Simulation summary

Q: What does r²SCAN give for a Ga atom (bonded to 4 O; 3.37 Å from the defect) at an O vacancy holding one H (charge -1; as H on metal; the missing O was bonded to 1 In and 2 Zn; nearest metals Zn at 1.2 Å, In at 1.9 Å, Zn at 2.1 Å, Ga at 3.1 Å and Zn at 3.7 Å) in amorphous InGaZnO4 of low density (5.53 g/cm³) (remark: such values missed their lab check; a learned potential made the glass; metals trap two of the electrons, and in HSE06 such forms are almost never as stable as charge +1; includes a lasting rearrangement of the glass; the sign means little, as η is near 1)?
A: The NQCC C_Q for Ga-71 is -19.5 MHz and the asymmetry parameter of the nuclear quadrupole interaction is 0.93.